Computed values

## Mg6GaBi [Amm2]
r²SCAN results
volume: 22.6 Å³ per atom

## MnPt2Cu3 [Fddd]
r²SCAN results
volume: 13.3 Å³ per atom

## Hg4PaI5 [#87]
r²SCAN+rVV10 results
volume: 40.0 Å³ per atom

## V7Co6 [#166]
r²SCAN results
volume: 11.7 Å³ per atom